DFT results

We ran r2SCAN on Mg5CuAg4 [P4/mmm] and found that its E_f is -0.18 eV/atom.
We ran r2SCAN on BiCd₂PaO₆ [R3] and found that its E_f is -2.14 eV/atom.
When Au2InGeTe4 [I-4] is calculated with r2SCAN+rVV10, the E_f is -0.05 eV/atom.
When MgPd₃B [C2] is calculated with r2SCAN, the E_f is -0.48 eV/atom.
When Zr2AuZn2 [C2/m] is calculated with r2SCAN, the E_f is -0.37 eV/atom.
We ran r2SCAN on AgCu₂GeSe₄ [I4̄2m] and found that its E_f is -0.27 eV/atom.
When Cs₂KPuCl₆ [P2₁/c] is calculated with r2SCAN+U, the E_f is -2.39 eV/atom.
We ran r2SCAN on CaNiPtGe₂ [I4̄m2] and found that its E_f is -0.67 eV/atom.